r2SCAN meta-GGA run on Bi6WO12 (R-3), hydrogen substituting for oxygen (next to 1 W), 1 of 24 replaced finished: cell length a = 10.47 angstrom, unit-cell parameter c = 9.338 angstrom, relative variation of the volume per atom = 1.037 %